Compound & Symmetry & Functional & Computed bandgap [eV] \\
\hline
Ag1 K2 Se4 V1 & Fddd, orthorhombic & HSE06 & 1.45 \\